Calculated properties

Q: What does SCAN give for the W-Ag compound W₄Ag in I4/m, no. 87?
A: The electronic density of states near the Fermi level (within about 0.4 eV) is 0.735 states/eV per atom.

Q: What does GGA-PBEsol give for the Ca-V-Ir compound Ca₂VIr₃ in P6₃/mmc, no. 194?
A: The electronic density of states near the Fermi level (within about 0.4 eV) is 0.724 states/eV per atom.